DFT results

According to DFT-HSE06, BaCdPt2Ga [#119] has a DOS near EF (about ±0.2 eV) of 0.414 states/eV per atom.
At the revTPSS level, RuCuAl4 [R-3m] shows a DOS near EF (about ±0.2 eV) of 0.369 states/eV per atom.
According to DFT-HSE06, Mn4Pt3Ni [#123] (same cell size and shape as Mn4Co3Ni) has a DOS near EF (about ±0.2 eV) of 0.224 states/eV per atom, a spin polarization P close to the Fermi level of 7.36 % and a largest local spin magnetic moment μ_spin of 4.244 μ_B.
According to DFT-PBEsol, W2AuPd3 [#25] (uniaxial strain ∥ [001]: +0.8%) has a DOS near EF (about ±0.2 eV) of 0.519 states/eV per atom, a strain energy of 1.023 meV atom⁻¹ and a σ_uniaxial (tensile > 0) of 2.659 GPa.
At the DFT-PBEsol level, TlMnF6 [#148] shows a DOS near EF (about ±0.2 eV) of 0.402 states/eV per atom, a spin polarization P close to the Fermi level of 9.72 %, a VRH shear modulus G of 11.04 GPa, a polycrystalline Young's modulus (Hill) of 17.92 GPa, an elastic stiffness coefficient c11 of 18.19 GPa and an elastic stiffness coefficient c12 of -14.27 GPa.
According to r2SCAN-L, Zr2TaN3 [#71] (same cell size and shape as Zr2VN3) has a DOS near EF (about ±0.2 eV) of 0.360 states/eV per atom.
According to vdW-DF, Pt6Zn2N [#123] has a DOS near EF (about ±0.2 eV) of 0.501 states/eV per atom.
According to WC, Ta2NbMo3C3 [#156] has a DOS near EF (about ±0.2 eV) of 0.363 states/eV per atom.